Crystal, Theory, Remark, E_ads (negative if bound) [eV], "ΔEf [W(s), CH4(g), H2O(g), H2(g) reference] [eV]"
adsorbed W(CO)6 on W(110), r²SCAN+rVV10//rev-vdW-DF2, the same calculation in rev-vdW-DF2 missed its lab check, -0.55, 12.79